formula & space group & case & functional & result \\
\hline
Rb$_2$Se$_3$ & Cmc2$_1$, orthorhombic & (010) surface, terminated by Se over 2 Se & r²SCAN+rVV10 & occupied surface-state level above the bulk VBM 0.49 eV; isotropic part of the surface stress tensor (positive for tension) 0.0 N/m \\
GaVO4 & C2/m & (100) surface, ending in O over V & r²SCAN & occupied surface-state level above the bulk VBM 0.37 eV; isotropic part of the surface stress tensor (positive for tension) -0.3 N/m \\
LiSbF$_4$ & P2$_1$3, cubic & (110) surface, terminated by F over Li & r²SCAN & occupied surface-state level above the bulk VBM 0.31 eV; unoccupied surface-state position below the conduction band edge 0.13 eV; isotropic part of the surface stress tensor (positive for tension) 0.2 N/m \\
Ba$_3$TaAs$_3$O & Pnma, orthorhombic & (010) surface, terminated by Ba over As & r²SCAN+rVV10 & occupied surface-state level above the bulk VBM 0.13 eV; isotropic part of the surface stress tensor (positive for tension) 0.6 N/m \\
K$_3$AsS$_4$ & Pnma, orthorhombic & (011) surface, terminated by a half layer of S over S & r²SCAN+rVV10 & occupied surface-state level above the bulk VBM 0.26 eV; isotropic part of the surface stress tensor (positive for tension) 0.3 N/m \\
ZrO2 & Pca21 & (010) surface, ending in O over Zr, O and O & r²SCAN & occupied surface-state level above the bulk VBM 0.31 eV; unoccupied surface-state position below the conduction band edge 0.18 eV; isotropic part of the surface stress tensor (positive for tension) -0.7 N/m \\
AgMg2GaS4 & I-42m & (001) surface, ending in half a plane of Mg over 2 S & r²SCAN & occupied surface-state level above the bulk VBM 0.61 eV; isotropic part of the surface stress tensor (positive for tension) -1.0 N/m \\
SrMn(SeO$_3$)$_2$ & P2$_1$/c, monoclinic & (001) surface, terminated by MnSeO over a half layer of O, a half layer of O and O & r²SCAN+U & occupied surface-state level above the bulk VBM 0.12 eV; unoccupied surface-state position below the conduction band edge 0.42 eV; isotropic part of the surface stress tensor (positive for tension) 0.0 N/m \\
ZnAl2Se2S2 & C2 & (001) surface, ending in half a plane of AlSe2 over ZnAlS2 & r²SCAN & occupied surface-state level above the bulk VBM 0.30 eV; isotropic part of the surface stress tensor (positive for tension) 0.4 N/m \\
Ta3O6N & Cm & (010) surface, ending in Ta3O6N over Ta3O6N & r²SCAN & occupied surface-state level above the bulk VBM 0.67 eV; isotropic part of the surface stress tensor (positive for tension) 2.7 N/m \\
RuPS & P2$_1$/c, monoclinic & (010) surface, terminated by PS over 2 Ru & r²SCAN & occupied surface-state level above the bulk VBM 0.39 eV; isotropic part of the surface stress tensor (positive for tension) 0.4 N/m \\
Ba$_3$V$_2$O$_7$ & I4/mmm, tetragonal & (112) surface, terminated by BaO over 2 O & r²SCAN+U & occupied surface-state level above the bulk VBM 0.37 eV; isotropic part of the surface stress tensor (positive for tension) -1.0 N/m \\